Computed values

Zn₂AsBr (R3m), +0.75% [112̄0] uniaxial strain / PET-OMAD-S (machine-learned potential) / frequency of the lowest Γ-point optical mode (negative values denote imaginary frequencies) 37.64 1/cm
Ag₂S (Cmcm), -0.5% biaxial strain parallel to (001) / RPBE / frequency of the lowest Γ-point optical mode (negative values denote imaginary frequencies) 34.14 1/cm
lonsdaleite Ge, +2.4% biaxial strain parallel to (0001) / rev-vdW-DF2 / frequency of the lowest Γ-point optical mode (negative values denote imaginary frequencies) 47.14 1/cm
KF (Fm3̄m), +0.8% biaxial strain parallel to (001) / PBEsol+D3(BJ) / frequency of the lowest Γ-point optical mode (negative values denote imaginary frequencies) 200.3 1/cm
2H-SiC (P6₃mc) / Vashishta (force field) / frequency of the lowest Γ-point optical mode (negative values denote imaginary frequencies) 262.9 1/cm
CuSnP₂ (I4̄2d) / DFT (PBEsol) / frequency of the lowest Γ-point optical mode (negative values denote imaginary frequencies) 84.49 1/cm
LaAl₂Ge₂ (P3̄m1) / r2SCAN meta-GGA / frequency of the lowest Γ-point optical mode (negative values denote imaginary frequencies) 101.3 1/cm
L12 AuCu₃, fixed PdCu₃ cell / PET-OMAD-S (machine-learned potential) / frequency of the lowest Γ-point optical mode (negative values denote imaginary frequencies) 133.1 1/cm
ordered Hf₀.₅Ti₀.₅S₂ (P3m1) / rev-vdW-DF2 / frequency of the lowest Γ-point optical mode (negative values denote imaginary frequencies) -95.51 1/cm
LiBiPCl (Pmn2₁) / PET-MAD-S 1.6 (machine-learned potential) / frequency of the lowest Γ-point optical mode (negative values denote imaginary frequencies) 47.49 1/cm
AuZnAl (F4̄3m), fixed PtZnAl cell / DFT (PBEsol) / frequency of the lowest Γ-point optical mode (negative values denote imaginary frequencies) 181.8 1/cm
TaVN₂ (P6̄m2), +1% biaxial strain parallel to (0001) / PET-OMAD-S (machine-learned potential) / frequency of the lowest Γ-point optical mode (negative values denote imaginary frequencies) 210.8 1/cm
HfZrTi₂O₈ (Pmm2), +1.2% [001] uniaxial strain / MACE-MPA-0+D3(BJ) (machine-learned potential) / frequency of the lowest Γ-point optical mode (negative values denote imaginary frequencies) -127.2 1/cm
ordered AlP₀.₆As₀.₄ (R3m), uniaxial [0001] strain of +2%, laterally clamped / MACE-MPA-0 (machine-learned potential) / frequency of the lowest Γ-point optical mode (negative values denote imaginary frequencies) 63.91 1/cm
ThAu₂ (P6/mmm) / DFT-LDA / frequency of the lowest Γ-point optical mode (negative values denote imaginary frequencies) 67.67 1/cm
WMoS2Se2 (P-6m2), +3% biaxial strain in the (0001) plane / GFN1-xTB (tight binding) (remark: doubtful: it relaxed to a cell whose proportions differ from the given one's by over 8%) / frequency of the lowest Γ-point optical mode (negative values denote imaginary frequencies) 20.61 1/cm
HgZn2SeTe2 (P3m1), at 4 GPa / Stillinger-Weber (force field) / frequency of the lowest Γ-point optical mode (negative values denote imaginary frequencies) 41.94 1/cm
cubic perovskite BaZrO₃ / DFT (PBEsol) / frequency of the lowest Γ-point optical mode (negative values denote imaginary frequencies) 109.4 1/cm
WTaSi₂ (P6̄m2) / DFT-LDA / frequency of the lowest Γ-point optical mode (negative values denote imaginary frequencies) 129.8 1/cm
Pb₂NiWO₆ (I4/m) / MACE-MPA-0 (machine-learned potential) / frequency of the lowest Γ-point optical mode (negative values denote imaginary frequencies) -56.57 1/cm
rock-salt HfC (Fm-3m), -2% biaxial strain in the (001) plane / DFT (PBE) / frequency of the lowest Γ-point optical mode (negative values denote imaginary frequencies) 394.5 1/cm
HfWC₂ (P4/mmm), fixed HfTaC₂ cell / PET-MAD-S 1.6 (machine-learned potential) / frequency of the lowest Γ-point optical mode (negative values denote imaginary frequencies) 94.43 1/cm
AlBN₂ (P3m1), -1% biaxial strain parallel to (0001) / DFT (PBEsol) / frequency of the lowest Γ-point optical mode (negative values denote imaginary frequencies) 151.9 1/cm
LaScF₆ (P3̄m1) / SevenNet-l3i5+D3(BJ) (machine-learned potential) / frequency of the lowest Γ-point optical mode (negative values denote imaginary frequencies) -136.4 1/cm